First-principles data

| formula | symmetry | system | method | remark | result |
|---|---|---|---|---|---|
| TaHfSe4 | - | two-dimensional structure, -2% in-plane biaxial strain | DFT-PBE | - | average nearest-neighbor distance ⟨dNN⟩ 2.618 angstrom; out-of-plane distance between the outermost atoms 3.324 angstrom; shortest center-to-vertex distance in the Se coordination polyhedron 2.608 angstrom; longest Se–neighbour distance in the first coordination sphere 2.658 angstrom |
| CdZnO2 | P4/nmm | on the lattice of SnZnO2 | rev-vdW-DF2 | - | average nearest-neighbor distance ⟨dNN⟩ 2.083 angstrom; average distance from the Cd site to its 4 nearest neighbors 2.171 angstrom |
| InPb2AsO6 | #123 | in the unit cell of Pb2InNbO6 | DFT (LDA) | - | average nearest-neighbor distance ⟨dNN⟩ 2.116 angstrom; average distance from the As site to its 6 nearest neighbors 1.940 angstrom |
| kesterite SnZnCu2Se4 | - | +2% biaxial (001) strain at constant perpendicular cell length | DFT-PBE | - | average nearest-neighbor distance ⟨dNN⟩ 2.502 angstrom; shortest center-to-vertex distance in the Zn coordination polyhedron 2.531 angstrom; longest Zn–neighbour distance in the first coordination sphere 2.531 angstrom |
| TiZr2HfO8 | #82 | +3% strain along the [001] axis, no transverse cell relaxation | DFT-PBEsol | - | average nearest-neighbor distance ⟨dNN⟩ 1.971 angstrom; shortest center-to-vertex distance in the Hf coordination polyhedron 2.029 angstrom; longest Hf–neighbour distance in the first coordination sphere 2.029 angstrom |
| NbSe2 | - | two-dimensional structure, +0.5% in-plane biaxial strain | DFT (r2SCAN) | - | average nearest-neighbor distance ⟨dNN⟩ 2.610 angstrom; out-of-plane distance between the outermost atoms 3.309 angstrom; shortest center-to-vertex distance in the Se coordination polyhedron 2.610 angstrom; longest Se–neighbour distance in the first coordination sphere 2.610 angstrom |
| SiSSe | #156 | [1-100]–[0001] shear strain: +2.25% | PBE+D3(BJ) | - | average nearest-neighbor distance ⟨dNN⟩ 2.370 angstrom; shortest center-to-vertex distance in the Se coordination polyhedron 2.427 angstrom; longest Se–neighbour distance in the first coordination sphere 2.432 angstrom |
| AlNi | #198 | in the unit cell of NiSi | DFT-PBE | - | average nearest-neighbor distance ⟨dNN⟩ 2.364 angstrom; average distance from the Al site to its 7 nearest neighbors 2.421 angstrom |
| BaPbZr2O6 | P4/mmm | +1.6% uniaxial strain along [001], other dimensions held | DFT-PBEsol | - | average nearest-neighbor distance ⟨dNN⟩ 2.261 angstrom; shortest center-to-vertex distance in the Zr coordination polyhedron 2.082 angstrom; longest Zr–neighbour distance in the first coordination sphere 2.136 angstrom |
| MnP-type FeP | Pnma | +4.5% biaxial strain in the (001) plane, other dimensions held | DFT-PBEsol | - | average nearest-neighbor distance ⟨dNN⟩ 2.246 angstrom; shortest center-to-vertex distance in the P coordination polyhedron 2.246 angstrom; longest P–neighbour distance in the first coordination sphere 2.711 angstrom |
| NbTaLiRbO6 | #146 | in the unit cell of KLiTaNbO6 | DFT-PBEsol | - | average nearest-neighbor distance ⟨dNN⟩ 2.000 angstrom; average distance from the Rb site to its 12 nearest neighbors 2.807 angstrom |
| LaB3O6 | C2/c | +2.4% biaxial strain in the (001) plane, other dimensions held | DFT-PBEsol | - | average nearest-neighbor distance ⟨dNN⟩ 1.495 angstrom; shortest center-to-vertex distance in the O coordination polyhedron 1.346 angstrom; longest O–neighbour distance in the first coordination sphere 1.494 angstrom |
| MoTaS4 | - | two-dimensional structure, in the unit cell of TaMoSe4 | DFT-PBE | - | average nearest-neighbor distance ⟨dNN⟩ 2.468 angstrom; out-of-plane distance between the outermost atoms 3.042 angstrom; average distance from the S site to its 3 nearest neighbors 2.479 angstrom |
| Ba3Zr2O7 | I4/mmm | +1.5% shear strain between [110] and [001] | DFT-PBEsol | - | average nearest-neighbor distance ⟨dNN⟩ 2.256 angstrom; shortest center-to-vertex distance in the O coordination polyhedron 2.087 angstrom; longest O–neighbour distance in the first coordination sphere 2.119 angstrom |
| Zn3S2Se | #8 | -2.4% strain along the [100] axis, no transverse cell relaxation | DFT (r2SCAN) | - | average nearest-neighbor distance ⟨dNN⟩ 2.329 angstrom; shortest center-to-vertex distance in the Se coordination polyhedron 2.398 angstrom; longest Se–neighbour distance in the first coordination sphere 2.423 angstrom |
| VTiO3 | #148 | +2% biaxial (0001) strain at constant perpendicular cell length | DFT-PBE | not the ground state | average nearest-neighbor distance ⟨dNN⟩ 2.010 angstrom; shortest center-to-vertex distance in the Ti coordination polyhedron 1.996 angstrom; longest Ti–neighbour distance in the first coordination sphere 2.117 angstrom |
| rock-salt YSe | Fm-3m | +2.4% biaxial strain in the (001) plane, other dimensions held | DFT (r2SCAN) | - | average nearest-neighbor distance ⟨dNN⟩ 2.880 angstrom; shortest center-to-vertex distance in the Y coordination polyhedron 2.880 angstrom; longest Y–neighbour distance in the first coordination sphere 2.949 angstrom |
| FeBr2 | - | two-dimensional structure, +2% in-plane biaxial strain | DFT-PBEsol | - | average nearest-neighbor distance ⟨dNN⟩ 2.588 angstrom; out-of-plane distance between the outermost atoms 2.930 angstrom; shortest center-to-vertex distance in the Fe coordination polyhedron 2.588 angstrom; longest Fe–neighbour distance in the first coordination sphere 2.588 angstrom |
| CuAg2O3 | #15 | +4.5% strain along the [100] axis, no transverse cell relaxation | DFT-PBEsol | - | average nearest-neighbor distance ⟨dNN⟩ 2.005 angstrom; shortest center-to-vertex distance in the Cu coordination polyhedron 1.931 angstrom; longest Cu–neighbour distance in the first coordination sphere 1.945 angstrom |
| NiPdTi2Si4 | #6 | [010]–[001] shear strain: +2.25% | DFT-PBEsol | - | average nearest-neighbor distance ⟨dNN⟩ 2.377 angstrom; shortest center-to-vertex distance in the Si coordination polyhedron 2.271 angstrom; longest Si–neighbour distance in the first coordination sphere 3.040 angstrom |
| ordered In0.75Ga0.25Te | #156 | -3% biaxial (0001) strain at constant perpendicular cell length | r2SCAN+D3(BJ) | - | average nearest-neighbor distance ⟨dNN⟩ 2.723 angstrom; shortest center-to-vertex distance in the Ga coordination polyhedron 2.594 angstrom; longest Ga–neighbour distance in the first coordination sphere 2.681 angstrom |
| Sr2Cu2SiGe | Pmm2 | +2% biaxial strain in the (001) plane, other dimensions held | DFT-PBEsol | - | average nearest-neighbor distance ⟨dNN⟩ 2.683 angstrom; shortest center-to-vertex distance in the Sr coordination polyhedron 3.286 angstrom; longest Sr–neighbour distance in the first coordination sphere 3.386 angstrom |
| WVCN | #25 | in the unit cell of TaWCN | DFT-PBE | - | average nearest-neighbor distance ⟨dNN⟩ 2.213 angstrom; average distance from the V site to its 6 nearest neighbors 2.228 angstrom |
| VRuO4 | #65 | in the unit cell of RuNbO4 | DFT-PBEsol | - | average nearest-neighbor distance ⟨dNN⟩ 1.981 angstrom; average distance from the V site to its 6 nearest neighbors 1.983 angstrom |